According to r2SCAN+rVV10, AuScSnSe3 (gold scandium tin selenide) (Pnma) has an average Au Bader charge of -0.08 e, an average Sc Bader charge of 1.78 e, an average Sn Bader charge of 0.96 e and an average Se Bader charge of -0.88 e.